Calculated properties

* Hf2Ti2CN3 (R-3m): rev-vdW-DF2 (remark: doubtful: it includes the strain energy of another functional's geometry) enthalpy of formation -1.80 eV/atom
* ordered Hf0.5Ti0.5VO4 (P2, No. 3): DFT-PBEsol enthalpy of formation -2.87 eV/atom
* GeSc4Te7 (P-3m1, No. 164): DFT (LDA) enthalpy of formation -1.00 eV/atom
* ReTiS4 (P-6m2, No. 187): vdW-DF enthalpy of formation -1.02 eV/atom
* AlLaSi (I4_1md, No. 109): PET-MAD-S 1.6 (machine-learned potential) enthalpy of formation -0.73 eV/atom
* InNaF4 (R-3m, No. 166): SCAN enthalpy of formation -2.87 eV/atom
* ordered Al0.5Ga1.5O3 (Cm, No. 8): DFT-PBEsol enthalpy of formation -2.24 eV/atom
* TiSi5N8 (I-4): PET-OMat-S+D3(BJ) (machine-learned potential) enthalpy of formation -1.18 eV/atom
* InCsClBr (P4mm, No. 99): DFT-PBE (remark: doubtful: it includes the strain energy of another functional's geometry) enthalpy of formation -1.35 eV/atom
* WZrSiGe (Pmm2): PET-MAD-S 1.6 (machine-learned potential) (remark: doubtful: it relaxed to a cell whose proportions differ from the given one's by over 8%) enthalpy of formation -0.20 eV/atom
* BiAsSTe2 (R3m): DFT (LDA) enthalpy of formation -0.18 eV/atom
* ordered W0.25Mo0.75C (Pmm2, No. 25): SevenNet-0 (machine-learned potential) enthalpy of formation -0.09 eV/atom